At the HSE06 level, In3Ga3Sb2P4 (Cm) (under biaxial strain of -0.8% in the (001) plane) shows a theoretical bandgap energy of 0.7 eV.
According to LDA, KHBr2 (C2/c) has a hole effective mass m_h* harmonically averaged over directions of 1.293 m_e.